Computed values

tetragonal MgTaVO₆ in P4₂nm | r²SCAN | average volume per atom: 10.6 Å^3/atom
NiGa3 in Cmcm | r²SCAN | interband part of Im ε(ω) at a photon energy of 0.5 eV: 44 | interband part of Im ε(ω) at a photon energy of 0.75 eV: 49 | interband part of Im ε(ω) at a photon energy of 1 eV: 48 | interband part of Im ε(ω) at a photon energy of 1.25 eV: 50 | interband part of Im ε(ω) at a photon energy of 1.5 eV: 42 | interband part of Im ε(ω) at a photon energy of 2 eV: 35
triclinic Ba₂VO₂F₅ in P1̄ | r2SCAN + spin-orbit coupling | SOC-induced valence-band spin splitting: 0.00 meV | k-linear spin-splitting coefficient of the valence band: 0.00 eV Å | conduction-band spin splitting: 0.00 meV | spin-splitting parameter α of the conduction band: 0.00 eV Å
cubic FrEuF₃ in Pm3̄m | HSE06 | calculated smallest direct gap: 1.55 eV
tetragonal FeRh₄Ir₄ in I4/mmm | r²SCAN | C_abs/V of a small sphere in water (400–700 nm): 6.8 μm²/μm³ | C_abs/V of a small sphere in water (700–1350 nm): 1.6 μm²/μm³
YMg2Pt2 in I4/mmm | r²SCAN | interband part of Im ε(ω) at a photon energy of 0.5 eV: 64 | interband part of Im ε(ω) at a photon energy of 0.75 eV: 57 | interband part of Im ε(ω) at a photon energy of 1 eV: 27 | interband part of Im ε(ω) at a photon energy of 1.25 eV: 16 | interband part of Im ε(ω) at a photon energy of 1.5 eV: 12 | interband part of Im ε(ω) at a photon energy of 2 eV: 13
triclinic CoMn₂Ti₃(PO₄)₆ in P1 | r2SCAN+U | me* at 2° from [111]: 23 mₑ
orthorhombic Rb₂Pd₃S₄ in Fddd | r²SCAN | mean net atomic charge of Rb from Bader analysis: 0.83 e | mean net atomic charge of Pd from Bader analysis: 0.27 e | mean net atomic charge of S from Bader analysis: -0.62 e